First-principles data

* ScAg2GaS4 (space group I-4), neutral Ag interstitial, 32-atom cell, from the pure elements: DFT (r2SCAN) (remark: doubtful: it includes the strain energy of another functional's geometry) defect formation energy 2.3 eV
* tetragonal TaHfSe (space group P4/nmm, no. 129), neutral Se(i), 24-atom cell, μi = μi(pure element): HSE06+D3(BJ) (remark: doubtful: it includes the strain energy of another functional's geometry) defect formation energy 1.4 eV
* tetragonal BiCuPd6 (space group P4/mmm, no. 123), neutral V(Pd) (next to 4 Cu and 8 Pd), 32-atom cell, μi = μi(pure element): DFT-PBEsol defect formation energy 1.5 eV
* orthorhombic Rh5Ti2Si (space group Pbam, no. 55), neutral V(Ti), 32-atom cell, μi = μi(pure element): PET-OMAD-S (machine-learned potential) defect formation energy 3.6 eV
* orthorhombic PtNb4 (space group Fmmm, no. 69), neutral Pt(Nb) (next to 10 Nb and 4 Pt), Nb-rich environment, 35 atoms per supercell: DFT (r2SCAN) defect formation energy 0.5 eV
* monoclinic Sn2NiCu3Ag2 (space group Pm, no. 6), neutral Cu(Ag) (next to 2 Ag, 6 Cu and 4 Sn), 32-atom cell, μi = μi(pure element): BEEF-vdW (remark: doubtful: it includes the strain energy of another functional's geometry) defect formation energy -0.4 eV
* monoclinic Hg2Cd3Se2Te3 (space group Cm, no. 8), neutral V(Cd) (next to 1 Se and 3 Te), 30-atom cell, μi = μi(pure element): MACE-MPA-0 (machine-learned potential) defect formation energy 1.6 eV
* cubic AlV15 (space group Pm-3m, no. 221), neutral v(V) (site 2 of 4), V-rich environment, 32 atoms per supercell: TM (remark: doubtful: it includes the strain energy of another functional's geometry) defect formation energy 2.4 eV
* K3Ir2O6 (space group R-3), neutral Ir vacancy (site 1 of 3), 44-atom cell, from the pure elements: hybrid DFT (HSE06) (remark: doubtful: it includes the strain energy of another functional's geometry) defect formation energy 1.1 eV
* Si3C (space group P-3m1), neutral C-on-Si antisite (next to 3 C), 32-atom cell, Si-rich: LAK (remark: doubtful: it includes the strain energy of another functional's geometry) defect formation energy 3.4 eV
* rhombohedral CrKS2 (space group R3m, no. 160), neutral V(S) (site 2 of 2), 28-atom cell, μi = μi(pure element): hybrid DFT (HSE06) (remark: doubtful: it includes the strain energy of another functional's geometry) defect formation energy 3.2 eV
* rhombohedral ScYO2 (space group R-3m, no. 166), neutral O(i), 28-atom cell, μi = μi(pure element): DFT-PBEsol defect formation energy -5.7 eV
* trigonal TaZrHf3S10 (space group P3m1, no. 156), neutral V(S) (site 5 of 10), 45-atom cell, μi = μi(pure element): HSE06+D3(BJ) (remark: doubtful: it includes the strain energy of another functional's geometry) defect formation energy 4.4 eV
* tetragonal Zn2Pt2Ba (space group I4/mmm, no. 139), neutral H(i), 25-atom cell, μi = μi(pure element): PET-OMAD-S (machine-learned potential) defect formation energy -0.3 eV
* triclinic PdTe4 (space group P-1, no. 2), neutral V(Pd), Pd-rich environment, 30 atoms per supercell: rVV10 defect formation energy 1.6 eV
* orthorhombic Ga3NiLa4 (space group Pmm2, no. 25), neutral La(Ni), 32-atom cell, μi = μi(pure element): vdW-DF2 (remark: doubtful: it includes the strain energy of another functional's geometry) defect formation energy 2.9 eV